r2SCAN meta-GGA gives Ni5Rh6Ir in Cmmm a shortest Ni–Rh bond length of 2.57 Å and a shortest Rh–Ir bond length of 2.63 Å.

r2SCAN meta-GGA predicts that orthorhombic Al$_5$P$_3$S$_3$ in Pmm2, no. 25 has a shortest Al–S bond length of 2.18 Å and a shortest Al–P bond length of 2.35 Å.

r2SCAN meta-GGA gives Ba5Sr3 in Cmmm a shortest Ba–Sr bond length of 4.33 Å and a distance between nearest barium atoms of 4.35 Å.

r2SCAN meta-GGA gives orthorhombic K$_2$O$_4$U in Pbam, no. 55 a shortest U–O bond length of 1.91 Å and a shortest K–O bond length of 2.71 Å.

r2SCAN meta-GGA predicts that tetragonal CrGa$_3$Pd$_{12}$ in P4/mmm, no. 123 has a shortest Pd–Ga bond length of 2.71 Å, a distance between nearest palladium atoms of 2.73 Å and a shortest Cr–Pd bond length of 2.75 Å.

r²SCAN+rVV10 gives rhombohedral LaNaSSe in R3m, no. 160 a shortest La–S bond length of 2.89 Å, a shortest La–Se bond length of 3.01 Å and a shortest Na–Se bond length of 3.02 Å.

r2SCAN meta-GGA gives triclinic F$_4$NaYb in P1, no. 1 a shortest Na–F bond length of 2.22 Å and a shortest Yb–F bond length of 2.25 Å.

r2SCAN meta-GGA predicts that cubic NiRhSc$_2$ in Fm$\bar{3}$m, no. 225 has a shortest Sc–Ni bond length of 2.76 Å and a shortest Sc–Rh bond length of 2.76 Å.